Computed values

When B2N4ScY in Pmm2, #25 is calculated with r²SCAN50, the computed band gap is 4.17 eV.